{"compound": "Pd1 Pt3 Se5 Te3", "space_group": "R3", "method": "SCAN", "remark": "doubtful: it includes the strain energy of another functional's geometry", "PdPt3Se8–PdPt3Te8 mixing energy (R-3 endmembers as reference) [meV per atom]": -7.655}
{"compound": "Pd1 Pt3 Se3 Te5", "space_group": "R3", "method": "PBEsol", "PdPt3Se8–PdPt3Te8 mixing energy (R-3 endmembers as reference) [meV per atom]": 5.526, "Poisson's ratio (Hill)": 0.366, "longitudinal acoustic velocity (polycrystalline average) [km s⁻¹]": 3.925, "shear sound speed (polycrystalline) [km s⁻¹]": 1.807, "elastic Debye temperature θD [K]": 216.2}